Simulation summary

With r2SCAN meta-GGA, we obtain for In incorporated on the Sn sublattice (InSn) in Ag4Ge2La3Sn2 (C2/m) (site fraction 1/6) an average DOS within approximately ±0.4 eV of the Fermi level of 0.316 states/eV per atom. Calculations on a neutral Sn vacancy (VSn) (site 2 of 3) in Sn3Sr2Zn5 (P4mm) (cell size N_atoms = 30) with DFT (PBEsol) yield an average DOS within approximately ±0.4 eV of the Fermi level of 0.332 states/eV per atom. Calculations on neutral antisite Pd on the Co sublattice (PdCo) in CoNiPdSi6 (P3m1) (cell size N_atoms = 36) with vdW-DF3-opt2 yield an average DOS within approximately ±0.4 eV of the Fermi level of 0.240 states/eV per atom. Calculations on Sb incorporated on the Nb sublattice (SbNb) in C15 Cr2Nb (site fraction 1/8) with optB88-vdW yield an average DOS within approximately ±0.4 eV of the Fermi level of 1.071 states/eV per atom. With r²SCAN+SOC, we obtain for neutral antisite Ti on the Si sublattice (TiSi) (next to 4 Si, 2 Ta and 2 Ti) in Si8Ta2TiZr (Amm2) (cell size N_atoms = 36) an average DOS within approximately ±0.4 eV of the Fermi level of 0.400 states/eV per atom. With BLYP, we obtain for Fe12O19Sr (P63/mmc) an average DOS within approximately ±0.4 eV of the Fermi level of 0.766 states/eV per atom, a spin polarization around the Fermi energy of -82.15 % and a largest on-site spin moment of 3.514 Bohr magnetons. Calculations on CaInLa2 (P4/mmm) with r2SCAN meta-GGA yield an average DOS within approximately ±0.4 eV of the Fermi level of 0.981 states/eV per atom. Calculations on La incorporated on the Y sublattice (LaY) in CuSeY2 (R-3m) (site fraction 1/14) with r²SCAN+SOC yield an average DOS within approximately ±0.4 eV of the Fermi level of 0.708 states/eV per atom. With TPSS, we obtain for Sb substituting for P in RhP3 (Im-3) (1 in 24) an average DOS within approximately ±0.4 eV of the Fermi level of 0.131 states/eV per atom. Calculations on Ta incorporated on the Yb sublattice (TaYb) in Os2Yb (P63/mmc) (site fraction 1/12) with DFT (PBEsol) yield an average DOS within approximately ±0.4 eV of the Fermi level of 2.797 states/eV per atom. With DFT (PBEsol), we obtain for Hf substituting for W in Ta2WN3 (P3) (1 in 6) an average DOS within approximately ±0.4 eV of the Fermi level of 0.325 states/eV per atom. With r2SCAN meta-GGA, we obtain for Nb incorporated on the Ta sublattice (NbTa) (12-fold site) in B2Ta3 (P4/mbm) (site fraction 1/24) an average DOS within approximately ±0.4 eV of the Fermi level of 0.263 states/eV per atom.